Calculated properties

formula & symmetry & system & theory & remark & result \\
\hline
bixbyite scandium oxide & - & Pt at the Sc position, on the 24d site with 6 O neighbours at a mean 2.12 Å, in the growth that favours it most, with chemical potentials relative to the elements of 0 eV for Pt and -8.01 eV for Sc & r²SCAN with HSE06 band edges & not checked against measurements & energy of formation for net charge +3 with the electron chemical potential at the VBM -2.41 eV; energy of formation for net charge +2 with the electron chemical potential at the VBM -2.11 eV; energy of formation for net charge +1 with the electron chemical potential at the VBM -1.11 eV; energy of formation for net charge 0 with the electron chemical potential at the VBM 1.59 eV; energy of formation for net charge -1 with the electron chemical potential at the VBM 4.52 eV; energy of formation for net charge -2 with the electron chemical potential at the VBM 8.74 eV \\
InAlP$_{2}$ & P-4m2, No. 115 & Fe at the Al position, in the growth that favours it most, with chemical potentials relative to the elements of -0.14 eV for Fe and -0.74 eV for Al & r²SCAN with HSE06 band edges & not checked against measurements & energy of formation for net charge +3 with the electron chemical potential at the VBM 2.30 eV; energy of formation for net charge +2 with the electron chemical potential at the VBM 1.72 eV; energy of formation for net charge 0 with the electron chemical potential at the VBM 1.42 eV; energy of formation for net charge -1 with the electron chemical potential at the VBM 2.53 eV; energy of formation for net charge -2 with the electron chemical potential at the VBM 4.70 eV; formation energy with the Fermi level at midgap 1.40 eV \\
trigonal tellurium & P3$_{1}$21, No. 152 & Ar interstitial defect, in the growth that favours it most, with chemical potentials relative to the elements of 0 eV for Ar & r²SCAN+rVV10 with HSE06 band edges & an unsure finite-size correction; a lower state may be missing; not converged with the cell's size; not checked against measurements & energy of formation for net charge 0 with the electron chemical potential at the VBM 2.45 eV; energy of formation for net charge -2 with the electron chemical potential at the VBM 4.09 eV; formation energy with the Fermi level at midgap 2.45 eV \\
aluminum nitride & - & Ta interstitial defect, with the pure elements as reservoirs & HSE06 hybrid DFT & a lower state may be missing; a hybrid suits this metal reservoir poorly; not checked against measurements & energy of formation for net charge -2 with the electron chemical potential at the VBM 22.33 eV \\